Calculated properties

r²SCAN+rVV10 on rescaled r²SCAN geometries run on trigonal Ni2Al3 in P-3m1, one B atom captured by the Ni monovacancy, B with 8 Al and 3 Ni neighbors (remark: not checked against measurements; the lowest interstitial has a host atom off its site, which may take a high barrier to reach; in the undisturbed crystal it would dissolve less, bind to vacancies more strongly and perhaps move faster) finished: binding energy of interstitial B to the vacancy (positive if they attract, without zero-point energy) = 1.32 eV, binding energy of interstitial B to the vacancy (positive if they attract, with zero-point energy from r2SCAN) = 1.32 eV
PBEsol on rescaled r²SCAN geometries run on trigonal Ta2N in P-31m, one B atom captured by the Ta monovacancy, B with 5 Ta and 2 N neighbors (remark: not checked against measurements; the lowest interstitial has a host atom off its site, which may take a high barrier to reach; in the undisturbed crystal it would dissolve less, bind to vacancies more strongly and perhaps move faster; a site further from the vacancy may bind it more) finished: binding energy of interstitial B to the vacancy (positive if they attract, without zero-point energy) = 0.05 eV, binding energy of interstitial B to the vacancy (positive if they attract, with zero-point energy from r2SCAN) = 0.07 eV
DFT (r2SCAN) run on tetragonal Ta in P4_2/mnm, B–vacancy complex, most stable of the nonequivalent Ta vacancy sites, B neighboring 10 Ta (remark: not checked against measurements) finished: binding energy of interstitial B to the vacancy (positive if they attract, without zero-point energy) = 1.79 eV, binding energy of interstitial B to the vacancy (positive if they attract, with zero-point energy) = 1.85 eV
r²SCAN+rVV10 on rescaled r²SCAN geometries run on hexagonal V2AlC in P6_3/mmc, one B atom captured by the Al monovacancy, B with 6 V and 6 Al neighbors (remark: not checked against measurements) finished: binding energy of interstitial B to the vacancy (positive if they attract, without zero-point energy) = 2.73 eV, binding energy of interstitial B to the vacancy (positive if they attract, with zero-point energy from r2SCAN) = 2.79 eV
PBEsol on rescaled r²SCAN geometries run on trigonal Ta2C in P-3m1, one B atom captured by the Ta monovacancy, B with 1 C and 4 Ta neighbors (remark: not checked against measurements) finished: binding energy of interstitial B to the vacancy (positive if they attract, without zero-point energy) = 1.21 eV, binding energy of interstitial B to the vacancy (positive if they attract, with zero-point energy from r2SCAN) = 1.26 eV